Simulation summary

compound, space group, system, method, result
cubic Pd₃La₃As₄, I-43d, "zinc-on-palladium substitution, with 8.33% zinc", optB88-vdW, average DOS within approximately ±0.4 eV of the Fermi level 0.696 states/eV per atom
tetragonal InPd, P4/mmm, at a (001) biaxial strain of +1%, PBEsol+SOC, average DOS within approximately ±0.4 eV of the Fermi level 0.371 states/eV per atom
NbMnSi, P-62m, "Ga substituting for Si (next to 6 Mn and 3 Nb), 16.7% Ga", PW91, average DOS within approximately ±0.4 eV of the Fermi level 0.759 states/eV per atom; spin polarization around the Fermi energy 20.68 %; total spin magnetic moment of the cell 2.934 μB; largest single-site spin moment (m_max) 0.577 μB
rhombohedral Bi₆Pd₄PtRu, R-3, -, LAK, average DOS within approximately ±0.4 eV of the Fermi level 0.514 states/eV per atom